DFT results

the gas-phase ion-pair formation e⁻ + TeOF4 → TeF4⁺ + O⁻ + e⁻ | ωB97M-V//ωB97X-D3(BJ) (remark: not checked against measurements; unsure, as CCSD(T) disagrees) | reaction threshold energy from thermochemistry at 0 K: 12.36 eV
the gas-phase ligand exchange WH2Cp2 + Al(CH3)3 → WH(CH3)Cp2 + AlH(CH3)2 | ωB97M-V//ωB97X-D3(BJ) (remark: not checked against measurements) | H(TS) − H(separated reactants) at 298 K on the singlet (S = 0) surface: 150.0 kJ mol⁻¹
solution-phase reaction H2O + SiH(OH)(SiH3)(SnH3) → Si(OH)2(SiH3)(SnH3) + H2 (solvent: water), un-ionized molecules at 1 M in pure water, without explicit solvation | LC-ωPBE-D3(BJ)/SMD//B3LYP-D4 (remark: checked against only a few measurements) | ΔG at 25 °C: -69.8 kJ mol⁻¹
the reaction P2* → 2 P* on Ru/Si-terminated CsCl-type RuSi(110) | optB88-vdW//rev-vdW-DF2 (remark: not checked against measurements) | Δ_rE for separately adsorbed species: -0.02 eV